clean Si(100)-p(2×2) with buckled dimers, N atom (bonded to 2 C and Sn; N-C 1.44 to 1.46 Å, N-Sn 2.06 Å; one of 2 alike) of intact adsorbed Sn(NMe2)4, θ = 0.85 nm⁻²
functional: PBEsol ΔSCF on r2SCAN+rVV10 geometries
remark: its lab check passed, but had no case like this; at best metastable, as a reacted form is lower
N 1s XPS peak position on a binding-energy scale zeroed at the adsorbate-free surface's vacuum level and calibrated with one measured line: 403.15 eV

reaction Al(CH3CH(CH2)CH3)2(CH3CH(CH3)O)* → Al(CH3CH(CH2)CH3)2* + CH3CH(CH3)O* on Al-terminated Al3Ti(110)
functional: harmonic transition-state theory on rev-vdW-DF2
remark: this method missed its lab check on barriers
log10 of the forward rate coefficient in s⁻¹ at 200 °C: 5.3
log10 of the forward rate coefficient in s⁻¹ at 300 °C: 6.5
log10 of the forward rate coefficient in s⁻¹ at 400 °C: 7.4
log10 of the reverse rate coefficient in s⁻¹ per surface site at 300 °C, for unit coverages of the reacting species: 7.6
base-10 logarithm of the reactive sticking coefficient at 300 °C: 0.0

the gas-phase dissociative ionization e⁻ + nPr → CH3CH2CH⁺ (rearranged) + H + 2 e⁻, parent molecule: propyl radical
functional: ωB97M-V//ωB97X-D3(BJ)
remark: not checked against measurements
thermodynamic threshold (T = 0 K): 10.83 eV

ordered Hf0.5Zr0.5O2 (#7), Ga substituting for Hf (Ga_Hf), total magnetic moment 1 μB for q = -2 and 0 μB for q = -3
functional: r2SCAN
remark: one charge is never the lowest (negative U); the same atoms are lower as another defect; from an extrapolated curve; such values missed their lab check
lattice relaxation energy in charge state -3, starting from the relaxed structure of charge state -2: 0.82 eV
SHR in charge state -3, from the geometry of charge state -2: 31

CHOH(ads) → HCO(ads) + H(ads) on NiSi(111) with mixed Ni/Si termination
functional: harmonic transition-state theory on optB88-vdW//rev-vdW-DF2
remark: the same calculation in rev-vdW-DF2 missed its lab check on barriers
log10 of the forward rate coefficient in s⁻¹ at 200 °C: 9.1
log10 of the forward rate coefficient in s⁻¹ at 300 °C: 9.8
log10 of the forward rate coefficient in s⁻¹ at 400 °C: 10.2
log10 of the reverse rate coefficient in s⁻¹ per surface site at 300 °C, for unit coverages of the reacting species: -2.0

amorphous SiO2 with 4.1 OH/nm², reaction O-[C4H12NSi]* + MoO2Cl2 → O-MoOCl2(O[C4H12NSi])* at a full inhibitor layer of bis(dimethylamino)dimethylsilane (bound by SiMe2(NMe2)2 + H* → SiC4H12N* + C2H7N; 2.1 per nm²), less one molecule per cell,, surface cell area 1.45 nm², p = 10 Pa
functional: transition-state theory on r2SCAN+rVV10
remark: not checked against measurements; from a constrained structure, not a true saddle; one patch of a glass that a learned potential made; the product can fall back, so it assumes a further step that takes 1 s; the reference layer relaxed to a lower form; the slab has a lower form; with estimated vibrations
log10 of the site-normalised net rate (s⁻¹) at 250 °C, parallel reactions not considered: -10.0
log10 of the site-normalised net rate (s⁻¹) at 400 °C, parallel reactions not considered: -10.9
log10 of the site-normalised net rate (s⁻¹) at 550 °C, parallel reactions not considered: -11.5

anatase (titanium(IV) oxide), Ti vacancy (V_Ti), charge -1, spin 1/2, about Cs symmetry, nucleus: Ti with 6 O at 1.80 to 2.23 Å, 3.18 Å from the atom with the most spin
functional: r2SCAN on HSE06 geometries
remark: this charge is never the stable one; the state is in doubt; in a test radical the isotropic part was over 25% off the all-electron value
⁴⁷Ti isotropic hyperfine coupling constant: 1.63 MHz
A_dip(⁴⁷Ti) (A∥ = A_iso + 2A_dip): -0.05 MHz

SiO2 on Si(001) under 1.5% biaxial tension, Si atom (bonded to 1 O at 1.66 Å and 2 Si at 2.30 to 2.34 Å; 1.4 Å from the defect's centre; 0.9 Å into the Si from the interface) at an O vacancy (charge 0; 0.3 Å into the Si from the interface) in a stack
functional: PBEsol ΔSCF on HSE06 geometries
remark: atoms' shifts narrowly missed their lab check; one small model of the interface; the frozen core made Si's shifts 12% too large in test molecules
Si 2p CLS vs. the same atom with the defect absent: -0.58 eV
Si 2p core-level shift in the initial-state approximation, with respect to the same atom in the absence of the defect: -0.05 eV
screening part of the defect-induced Si 2p core-level shift (same atom, with vs. without the defect): -0.53 eV

Pd3B (#62)
functional: optB88-vdW//rev-vdW-DF2
remark: not checked against measurements; counts from a falsely ferromagnetic state of an element
Gibbs free energy of formation at 200 °C (harmonic approximation): -0.251 eV atom⁻¹
Gibbs free energy of formation at 300 °C (harmonic approximation): -0.254 eV atom⁻¹
Gibbs free energy of formation at 400 °C (harmonic approximation): -0.257 eV atom⁻¹

a-InGaZnO (In:Ga:Zn = 5:1:6), O atom (bonded to 2 In and 2 Zn at 1.88 to 2.20 Å), defect-free quenched configuration #1
functional: r2SCAN with semicore states
remark: such values missed their lab check; a learned potential made the glass; the sign means little, as η is near 1
nuclear quadrupole coupling constant C_Q of ¹⁷O: 2.00 MHz

amorphous HfO2 with 6.7 OH groups/nm², C atom (bonded to 2 H and 2 C; 0.3 Å above the adsorbate-free surface's top heavy atom) of intact adsorbed BuSH, θ = 0.84 nm⁻²
functional: HSE06 ΔSCF on r2SCAN+rVV10 geometries
remark: its lab check passed, but had no case like this; one small patch, and a learned potential made the glass
C 1s XPS peak position on a binding-energy scale zeroed at the adsorbate-free surface's vacuum level and calibrated with one measured line: 289.77 eV

trigonal tellurium, P at a substitutional site (P_Te)
functional: r2SCAN+rVV10 with HSE06 band edges
remark: this method missed its lab check
maximum stable charge state: 0.00 e
lower limit of the stable charge states: -1 e

Cu(111) (clean surface), surface Cu atom (bonded to 9 Cu, and to S of the adsorbate; 0.1 Å above the adsorbate-free surface's top heavy atom) beside intact adsorbed PhSH, θ = 1.14 nm⁻²
functional: RPBE ΔSCF on r2SCAN+rVV10 geometries
remark: its lab check passed, but had no case like this
Fermi-referenced Cu 2p3/2 XPS binding energy calibrated to a single measured peak: 932.78 eV
Cu 2p3/2 BE shift from the substrate signal: -0.03 eV

appearance of Br⁺ from gaseous TeOBr under electron impact (co-products: TeO + 2 e⁻)
functional: ωB97M-V//ωB97X-D3(BJ)
remark: not checked against measurements
thermodynamic threshold (T = 0 K): 13.67 eV

splitting of chemisorbed CHCHCHC into adsorbed CHCHCH and adsorbed C on C54-TiSi2(111) terminated by Si
functional: harmonic transition-state theory on rev-vdW-DF2
remark: this method missed its lab check on barriers; the surface itself rearranges; the saddle has no imaginary mode on a rigid slab; the barrier may be too low, as DFT didn't follow the whole path
log10 of the forward rate coefficient in s⁻¹ at 200 °C: -0.6
log10 of the forward rate coefficient in s⁻¹ at 300 °C: 1.9
log10 of the forward rate coefficient in s⁻¹ at 400 °C: 3.6
log10 of the reverse rate coefficient in s⁻¹ per surface site at 300 °C, for unit coverages of the reacting species: -0.1

amorphous In-Zn-O with In:Zn = 1:1, Zn atom (bonded to 4 O; 3.05 Å from the defect) at interstitial H (charge -1; as a hydroxyl; nearest metals Zn at 2.3 Å, In at 2.5 Å, In at 2.6 Å, In at 2.8 Å and In at 2.8 Å)
functional: r2SCAN
remark: such values missed their lab check; a learned potential made the glass; metals trap two of the electrons, and in HSE06 such forms are almost never as stable as charge +1; includes a lasting rearrangement of the glass; the sign means little, as η is near 1
⁶⁷Zn quadrupole coupling C_Q (eQV_zz/h): 12.3 MHz
EFG asymmetry parameter η: 0.98

β-Si3N4(0001) with 6.0 NH2 and 6.0 NH per nm², etch step (*N)ZrF3 + H2O(g) → *NH + ZrF3(OH)(g) (H2O breaking the last Zr-N back bond; once the site has reacted with 2 HF; Zr in place of the reacting Si atom; the site also has a dative bond to *NH2), 1.50 nm² cell
functional: HSE06-D3(BJ)//r2SCAN+rVV10
remark: not checked against measurements
reactant adsorption energy (negative if bound): -0.43 eV
reaction energy from separated reactants to separated products: 1.00 eV
ΔE (separated reactants → adsorbed products): -0.80 eV
desorption energy of the gas-phase product: 1.80 eV

amorphous InGaZnO4 of low density (5.53 g/cm³), In atom (with a share of the trapped electrons; neighbours O at 2.12, 2.18, 2.25 and 2.41 Å; nearest metal In at 2.84 Å; 1.97 Å from the defect) at an O vacancy holding one H (charge -1; as H on metal; the missing O was bonded to 4 In; nearest metals In at 1.9 Å, In at 2.0 Å, In at 2.5 Å, In at 2.7 Å and Ga at 3.6 Å)
functional: r2SCAN
remark: a learned potential made the glass; metals trap two of the electrons, and in HSE06 such forms are almost never as stable as charge +1; includes a lasting rearrangement of the glass
sphere-projected s population difference for the same atom (defective minus defect-free): 0.13

the reaction Mo(PF)F2* → Mo(PF)F* + F* on Mo(110)
functional: optB88-vdW//rev-vdW-DF2
remark: the same calculation in rev-vdW-DF2 missed its lab check
Ea from the adsorbed reactant: 0.17 eV

initially bare Ag(111), after adsorbing 1.2 Cl per nm², removal of one surface atom as Ag(g), 0.86 nm² cell
functional: r2SCAN+rVV10
remark: not checked against measurements; an upper bound
removal energy at the easiest site found, with any ligands taken from the surface: 3.66 eV

Ti replacing Al at the coincidence interface of Al3Sc(111) with O-terminated α-quartz SiO2(0001), areal solute density 1/0.87 nm⁻², commensurate 3:4 surface cells, θ = 30°, ε(SiO2) = 1.7%, 1.7%
functional: PBEsol
remark: not checked against measurements; an idealized interface, with no sites tried inside the SiO2; the partner has distorted; a lower structure may exist
ΔE_seg for the lowest-energy segregation site, bulk Al3Sc substitutional reference (negative = attractive): -0.52 eV

electron-induced dipolar dissociation of gaseous TaF2 into F⁻ and TaF⁺
functional: r2SCAN-D4//ωB97X-D3(BJ)
remark: not checked against measurements; a ground state's spin is unsure
thermodynamic threshold (T = 0 K): 11.00 eV

the reaction (CH3)3CNH2* → CH3C(CH2)(CH3)NH2* + H* on W(110)
functional: r2SCAN+rVV10//rev-vdW-DF2
remark: not checked against measurements
reaction energy at infinite separation of the adsorbed species: -0.83 eV

a 6-atom Pd cluster on bare tetragonal W2N(001), of the β-Mo2N type, lowest form found, unreacted with the surface
functional: r2SCAN+rVV10
remark: this method missed its lab check; the slab's magnetism may be an artefact; this method wrongly makes the bulk metal magnetic; the surface is metastable, as it has a lower form; the flat form isn't level
formation energy per atom with respect to bulk metal: -0.23 eV

subsurface interstitial O under the Ru/Si-terminated CsCl-type RuSi(110) surface, the most weakly bound atom of an adsorbed layer of 5.5 O atoms/nm² (4 per cell), with the others left on the surface, most stable site 2.15 to 4.3 Å deep
functional: RPBE on rescaled rev-vdW-DF2 geometries
remark: the same calculation in rev-vdW-DF2 missed its lab check on pure metals; the layer reconstructs the surface, and other reconstructions may be lower
E_rel with respect to O_ads: 3.45 eV

aqueous cleavage of the Si-O bond of Si(CH3)2(OSi(CH3)3)-OSi(CH3)3 by OH⁻, extra explicit waters: 3, etchant: 1 M, mechanism: associative
functional: ωB97M-V/SMD//B3LYP-D4
remark: this method missed its lab check
G_rel of the reactant complex (RC) at 25 °C, with the infinitely separated reactants set to zero: 29.2 kJ mol⁻¹
Gibbs free energy change for forming the intermediate adduct from the separated reactants at 25 °C: 80.0 kJ mol⁻¹
G_rel(TS2) at 25 °C (Si–O bond rupture, isolated reactants = 0): 87.4 kJ mol⁻¹
Gibbs free energy change from the separated reactants to the product complex at 25 °C: 13.1 kJ mol⁻¹

Zn/Ti co-substituted wurtzite GaN with cation-site fractions of 8.33% Zn and 8.33% Ti, (0001) film, 0% biaxial strain, one Ga40Zn4Ti4N48 SQS
functional: r2SCAN+rVV10
(Z*11 + Z*22)/2 of Ga, mean, with axis 3 along c: 2.69 e
mean Z*∥(Ga), parallel to c: 2.82 e
(Z*11 + Z*22)/2 of Zn, mean, with axis 3 along c: 1.89 e
mean Z*∥(Zn), parallel to c: 2.14 e
(Z*11 + Z*22)/2 of Ti, mean, with axis 3 along c: 3.47 e
mean Z*∥(Ti), parallel to c: 4.05 e

gas-phase reaction Si(NMe2)3(OiPr) → SiH(NMe2)3 + Me2CO
functional: CCSD(T)//PBE0-D3(BJ)
remark: not checked against measurements
enthalpy of activation, ΔH‡, at T = 298 K for one step: 292.2 kJ mol⁻¹

amorphous InGa3Zn2O8 capped with amorphous Al2O3, Al atom (bonded to 5 O at 1.80 to 1.97 Å; 0.1 Å into the amorphous Al2O3 from the interface) in a stack
functional: PBEsol ΔSCF on HSE06 geometries
remark: atoms' shifts narrowly missed their lab check; one small model of the interface; the frozen core made Al's shifts 12% off in test molecules
Al 2p core-level shift with respect to the mean binding energy in the a-Al2O3 interior: 0.26 eV
ΔEB(Al 2p, initial state) relative to the amorphous Al2O3 interior mean: 0.44 eV
ΔBE(Al 2p) from final-state screening (vs. a-Al2O3 interior average): -0.18 eV

an O vacancy in amorphous In2O3, 180-atom sample no. 4
functional: HISS + transition-state theory with r2SCAN prefactors
remark: a learned potential made the glass; not checked against measurements; the highest saddle's energy is only estimated
Arrhenius Ea of defect diffusivity D, charge +2, 100–400 °C: 1.40 eV
log10 of the diffusion pre-exponential factor D0 in cm²/s, charge state +2, 100 to 400 °C: -1.5

a shorted capacitor of polar (Pca21) Hf0.5Zr0.5O2 (001) between Mo(110) electrodes, 8 cation planes thick, ordered alloy, bcc Mo strained to fit the film, abrupt single-domain model, polarization counted from cubic fluorite, with 1/2 O removed and 1/2 F added for each outermost cation at its top interface, polarized away from the top interface
functional: r2SCAN+rVV10
remark: not checked against measurements
Δ(E_CBM − EF) at the top interface relative to the stoichiometric termination: -0.07 eV

product complex of the gas-phase protolysis Ti(N(CH3)2)4 + HCl → Ti(N(CH3)2)3Cl + HN(CH3)2, total electron spin 0
functional: ωB97X-D3(BJ)
relative entropy at 298 K and 1 bar (vs. separated reactants): -158.9 J/(mol K)
total Hirshfeld charge of the reactant 1 fragment: 0.16 e